First-principles data

According to DFT (r2SCAN), W2Mo2C3 in P63/mmc has an incompressibility of 343 GPa.
At the r2SCAN+rVV10 level, rhombohedral Al2Ge2SrTe3Y2 in R3m shows an incompressibility of 36 GPa.
At the r2SCAN+rVV10 level, orthorhombic Se5Ti in Cmcm shows an incompressibility of 32 GPa.
At the r2SCAN+U+rVV10 level, CoHPO3·H2O in Pca21 shows an incompressibility of 54 GPa.